Formula & Space group & System & Theory & Remark & ⁵³Cr dipolar hyperfine coupling A$_{dip}$ (A∥ = A$_{iso}$ + 2A_dip) [MHz] \\
\hline
monoclinic HfO2 & P21/c & Cr on Hf's site, charge 0, spin 1, about C1 symmetry, nucleus: Cr with 6 O at 1.80 to 2.28 Å, part of the defect and with the most spin & r2SCAN on HSE06 geometries & transition-metal guests' couplings missed their lab check; the orbital term is left out, and may be large; in a test radical the isotropic part was over 25% off the all-electron value & -11.6 \\